| compound | space group | case | method | remark | result |
|---|---|---|---|---|---|
| B₄HoW (010) surface | Pbam | B-terminated, with B and Ho beneath, from the bulk band edges | r2SCAN | 4f levels left out | CBM depth below vacuum 4.27 eV |
| T2-Al₂C₂Mg | - | antisite aluminum on the magnesium sublattice (Al_Mg), at the defect's most favorable μ limit | r2SCAN with HSE06 band edges | - | formation energy with the Fermi level at midgap 1.38 eV |
| L21 Ag₂GdIn (110) surface | - | Ag2GdIn-terminated, with Ag2GdIn beneath | r2SCAN | - | local magnetic moment of the topmost Gd atoms 7.16 Bohr magnetons |
| CdO₇P₂Rb₂ | P2₁/c | neutral phosphorus vacancy (V_P), 4e site (0.25, 0.75, 0.59), under P-rich conditions | r2SCAN | - | defect formation energy 10.64 eV |
| monoclinic La₂O₅Si | - | lanthanum interstitial (Laᵢ) | r2SCAN with HSE06 band edges | - | FWHM at room temperature of the luminescence from hole capture by a centre of charge +2 0.55 eV |
| AlInSe₃ | C2/m | - | r2SCAN+rVV10 | - | V/N 26.5 Å3/atom |
| BaAg2SnSeS3 | P1 | Se vacancy, in the growth that favours it most | r2SCAN+rVV10 with HSE06 band edges | further charges may be stable | E_f(q = 0, EF = E_VBM) 1.20 eV |
| V₀.₂₅Nb₀.₇₅Pt₂ | Immm | random alloy | r2SCAN | - | average first-neighbour V–V interatomic distance 2.65 angstrom; average V–Nb nearest-neighbor distance 2.75 angstrom; average V–Pt nearest-neighbor distance 2.78 angstrom; average first-neighbour Nb–Nb interatomic distance 2.84 angstrom; average Nb–Pt nearest-neighbor distance 2.80 angstrom |